Calculated properties

When Ba<sub>3</sub>Ge<sub>6</sub>O<sub>12</sub>N<sub>2</sub> (space group P-3) (evaluated at temperature T = 600 K) is calculated with r2SCAN, the κ<sub>lat</sub> is 1.1 W/m-K, the lattice thermal conductivity κ<sub>l</sub> in the absence of isotopic disorder is 1.1 W/m-K, the κ<sub>lat</sub> (grain size 100 nm) is 1.1 W/m-K, the phonon thermal diffusivity D<sub>ph</sub> is 0.46 mm²/s, the isochoric volumetric heat capacity is 2.49 MJ/(m³ K) and the heat-capacity-weighted anharmonic phonon linewidth as a percentage of frequency is 5.6.